First-principles data

Q: What does transition-state theory on RPBE//r2SCAN+rVV10 give for the reaction O-H* + ZrBr4 → O-ZrBr3* + HBr (first ligand exchange) on α-cristobalite SiO2(101) with 4.9 single silanols per nm² (1.63 nm² cell) (remark: r2SCAN+rVV10 missed its lab check on barriers)?
A: The decadic logarithm of the rate of passage over the barrier (s⁻¹ per empty site) starting from gas at 1 Torr and 100 °C is -12.7, the decadic logarithm of the rate of passage over the barrier (s⁻¹ per empty site) starting from gas at 1 Torr and 200 °C is -10.2, the decadic logarithm of the rate of passage over the barrier (s⁻¹ per empty site) starting from gas at 1 Torr and 300 °C is -8.5 and the decadic logarithm of the rate of passage over the barrier (s⁻¹ per empty site) starting from gas at 1 Torr and 400 °C is -7.3.

Q: What does r2SCAN+rVV10 give for the band of the bend of OH bonded to two Hf (the 2nd highest in wavenumber of 3 such; one mode per cell) at the reacting site before the step O-H* + SiMe3(NMe2) → O-SiMe3* + HNMe2 on a-HfO$_{2}$ (6.7 OH/nm²) (A$_{cell}$ = 1.2 nm²) (remark: not checked against measurements; one small patch, and a learned potential made the glass)?
A: The I$_{IR}$ per cell (E ⊥ surface) is 0.9 km/mol.

Q: What does r2SCAN+rVV10 give for the reaction O-H* + InCp → O-In* + CpH (first ligand exchange) on hydroxylated rutile-SnO$_{2}$(110) carrying 4.7 terminal OH nm⁻² and 4.7 bridging OH nm⁻² (lateral cell area of 1.29 nm²) (remark: sensitive to the slab's thickness)?
A: The d(In-O) of the new bond, product is 2.32 Å.

Task: estimate the r2SCAN+rVV10 result for a slab model of the tetragonal ZrO$_{2}$ (110) surface (P42/nmc, free-standing, 6 cation layers) (planes indexed using lattice constants 3.6, 3.6, 5.2 Å, after adsorption of 2 H$_{2}$O on each face of the 26 Å² cell) (remark: not checked against measurements; the bare film is only metastable; sensitive to the arrangement of H).
Answer: Δ(E$_{vac}$ − E$_{VBM}$) relative to the bare film (bulk VBM, mean of the two faces) -2.00 eV